* amorphous In-Ga-Zn oxide (In:Ga:Zn = 1:2:1), Ga atom (bonded to 4 O; 3.40 Å from the defect) (the higher in coupling of 2 such) at an O vacancy (charge +2; the missing O was bonded to 1 In, 1 Ga and 1 Zn; nearest metals Ga at 1.9 Å, Zn at 2.1 Å, In at 3.0 Å, In at 3.1 Å and In at 3.4 Å): HSE06 on r²SCAN geometries (remark: such values missed their lab check; a learned potential made the glass; the structure isn't a minimum in HSE06; includes a lasting rearrangement of the glass) ⁷¹Ga quadrupolar coupling constant C_Q 21.2 MHz
* O elimination from cyclo[CH(O)CHCHCHCHCH]* to give C6H6* and O* on the (110) facet of W: rev-vdW-DF2 breaking O-C bond distance at the TS 1.85 Å, ν_imag of the transition state (magnitude, slab frozen) 416 cm⁻¹, net Bader charge of the adsorbate at the transition state -1.86 e, ZPE difference between transition state and initial state -0.06 eV
* MoBr4* → MoBr3* + Br* over Si-terminated tetragonal MoSi2(112) in the presence of 6.5 CH3 per nm², 1.24 nm² cell: r²SCAN+rVV10//rev-vdW-DF2 (remark: the same calculation in rev-vdW-DF2 missed its lab check on clean surfaces' barriers; the layer has a lower arrangement that the search missed; the surface itself rearranges; the layer rearranges into a higher form than its reference, and a lower one may exist; may include a further rebuilding of the surface; it binds differently on the clean surface) transition-state energy relative to that on the clean surface, both referenced to the gas phase 3.80 eV
* NiSi (Pnma), free-standing 3 nm thick (010) film, 18 atomic layers, with 3.5 N atoms/nm² adsorbed in an ordered layer on the top face: PBEsol on rescaled r²SCAN geometries N(EF) per atom of the conductor 0.263 states/(eV atom)